Compound  Symmetry  Functional  Mean formation energy of a set of vacancies [eV]
gadolinium ruthenium silicide (GdRu2Si)  Cmcm, No. 63  r²SCAN  1.78
niobium tungsten silicide (Nb2WSi2)  P4/mbm, No. 127  r²SCAN  1.64
FeCoSn2 intermetallic  P2/m, No. 10  r²SCAN  1.09
hafnium cobalt antimonide (Hf10CoSb5)  I422, No. 97  r²SCAN  1.60
YNi2Cu3  Imm2  PBEsol  1.54
Ta7Ru16Al9 intermetallic  Fm-3m, No. 225  r²SCAN  3.09
LaNb2Al4 intermetallic  I4/mmm, No. 139  r²SCAN  1.80
holmium zirconium osmium silicide (Ho2ZrOs2Si3)  Cmcm, No. 63  r²SCAN  2.25
NiRu3Al4 intermetallic  P4/mmm, No. 123  r²SCAN  1.97
cobalt ruthenium silicide (CoRu3Si4)  Im-3m, No. 229  r²SCAN  0.05
Sc2Ni2Cu5 intermetallic  C2/m, No. 12  PBEsol  1.56
barium copper zinc silicide (Ba4CuZn3Si19)  R3c, No. 161  r²SCAN  1.70